Calculated properties

According to r²SCAN, tetragonal CaTi2Ir3 in P4/mmm has a number of 3d electrons per titanium atom in filled states of 2.8, a titanium 3d band centre (filled states only, Fermi level at zero) of -3.35 eV, a number of 5d electrons per iridium atom in filled states of 8.1 and an iridium 5d band centre (filled states only, Fermi level at zero) of -3.29 eV.
At the r2SCAN+U level, monoclinic MnSn(PO4)2 in P21/m shows a number of 3p electrons per phosphorus atom in filled states of 1.1, a band center ε_3p − E_VBM of occupied P states of -6.60 eV, a number of 2p electrons per oxygen atom in filled states of 5.0 and a band center ε_2p − E_VBM of occupied O states of -4.45 eV.
At the r²SCAN level, Cu2Au4Zn5 in P2/m shows a number of 3d electrons per copper atom in filled states of 9.8, a copper 3d band centre (filled states only, Fermi level at zero) of -2.79 eV, a number of 5d electrons per gold atom in filled states of 9.8, a gold 5d band centre (filled states only, Fermi level at zero) of -5.24 eV, a number of 3d electrons per zinc atom in filled states of 10 and a zinc 3d band centre (filled states only, Fermi level at zero) of -7.76 eV.
According to r²SCAN, orthorhombic Nb2Ru3Ga in Cmmm has a number of 4d electrons per niobium atom in filled states of 4.0, a niobium 4d band centre (filled states only, Fermi level at zero) of -3.76 eV, a number of 4d electrons per ruthenium atom in filled states of 7.3, a ruthenium 4d band centre (filled states only, Fermi level at zero) of -3.44 eV, a number of 4s electrons per gallium atom in filled states of 1.0 and a gallium 4s band centre (filled states only, Fermi level at zero) of -8.11 eV.
At the r2SCAN+rVV10 level, monoclinic C12H8B2Br2O2 in P21/c shows a number of 2p electrons per carbon atom in filled states of 2.8, a band center ε_2p − E_VBM of occupied C states of -4.12 eV, a number of 1s electrons per hydrogen atom in filled states of 0.6, a band center ε_1s − E_VBM of occupied H states of -5.65 eV, a number of 2p electrons per boron atom in filled states of 1.5 and a band center ε_2p − E_VBM of occupied B states of -4.11 eV.
According to r²SCAN, LuCo3P2 in Pmmn has a number of 5d electrons per lutetium atom in filled states of 2.5, a number of 4f electrons per lutetium atom in filled states of 14, a lutetium 4f band centre (filled states only, Fermi level at zero) of -4.61 eV, a number of 3d electrons per cobalt atom in filled states of 7.9, a cobalt 3d band centre (filled states only, Fermi level at zero) of -2.22 eV and a number of 3p electrons per phosphorus atom in filled states of 3.7.
At the r2SCAN+rVV10 level, BaAl4Se7 in Pc shows a number of 5p electrons per barium atom in filled states of 6.0, a band center ε_5p − E_VBM of occupied Ba states of -12.84 eV, a number of 3p electrons per aluminum atom in filled states of 1.7, a number of 4p electrons per selenium atom in filled states of 4.7 and a band center ε_4p − E_VBM of occupied Se states of -2.02 eV.
At the r²SCAN level, monoclinic Ca3RhSn3 in C2/m shows a number of 4d electrons per rhodium atom in filled states of 8.6, a rhodium 4d band centre (filled states only, Fermi level at zero) of -2.09 eV, a number of 5s electrons per tin atom in filled states of 1.6, a tin 5s band centre (filled states only, Fermi level at zero) of -7.36 eV, a number of 5p electrons per tin atom in filled states of 3.4 and a tin 5p band centre (filled states only, Fermi level at zero) of -2.17 eV.
According to r2SCAN+rVV10, triclinic C13H10Ag3As2NO5 in P-1 has a number of 1s electrons per hydrogen atom in filled states of 0.7 and a band center ε_1s − E_VBM of occupied H states of -6.57 eV.
At the r²SCAN level, orthorhombic La2Mg5Ag5 in Pmmm shows a number of 5d electrons per lanthanum atom in filled states of 2.7, a lanthanum 5d band centre (filled states only, Fermi level at zero) of -1.51 eV, a number of 4f electrons per lanthanum atom in filled states of 0.1, a lanthanum 4f band centre (filled states only, Fermi level at zero) of -1.58 eV, a number of 4d electrons per silver atom in filled states of 9.8 and a silver 4d band centre (filled states only, Fermi level at zero) of -5.14 eV.
At the r²SCAN level, orthorhombic Nb2AsP in Imm2 shows a number of 4d electrons per niobium atom in filled states of 4.3, a niobium 4d band centre (filled states only, Fermi level at zero) of -2.70 eV, a number of 4s electrons per arsenic atom in filled states of 1.4, an arsenic 4s band centre (filled states only, Fermi level at zero) of -11.65 eV, a number of 4p electrons per arsenic atom in filled states of 3.5 and an arsenic 4p band centre (filled states only, Fermi level at zero) of -3.79 eV.
According to r²SCAN, tetragonal YPt2ZnAl in I-4m2 has a number of 3p electrons per aluminum atom in filled states of 2.4 and an aluminum 3p band centre (filled states only, Fermi level at zero) of -3.98 eV.